Calculated properties

Crystal & Space group & Case & Theory & Remark & Highest zone-center phonon frequency [cm-1] \\
\hline
NiPdSi & F$\bar{4}$3m & - & PBEsol & without LO-TO splitting & 369 \\
Ga2AlAs2Sb & Cm & - & PET-OMAD-S+D3(BJ) (machine-learned potential) & without LO-TO splitting & 359 \\
CaTiO2Te & P3m1 & - & PBE & without LO-TO splitting & 549 \\
BiPb & R$\bar{3}$m & - & PBEsol & without LO-TO splitting & 74 \\
CdMnTe2 & P3m1 & - & PBE & not the ground state; without LO-TO splitting & 178 \\
L10 FePt & P4/mmm & +1% biaxial strain in the (001) plane & SevenNet-0 (machine-learned potential) & without LO-TO splitting & 143 \\
HfNbCrN$_3$ & P3m1 & - & SevenNet-l3i5 (machine-learned potential) & without LO-TO splitting & 589 \\
YScO3 & R-3c & - & PBE & without LO-TO splitting & 670 \\
WP & P-6m2 & - & PET-OMat-S (machine-learned potential) & without LO-TO splitting & 389 \\
ordered W$_{0.5}$Mo$_{0.5}$ & Cmme & at 6 GPa & PET-OMat-S (machine-learned potential) & without LO-TO splitting & 257 \\
BaSrSnTiO$_6$ & Pmm2 & - & PBEsol & without LO-TO splitting & 760 \\
L10 NiFe & P4/mmm & -1% biaxial strain in the (001) plane & PBEsol & without LO-TO splitting & 300 \\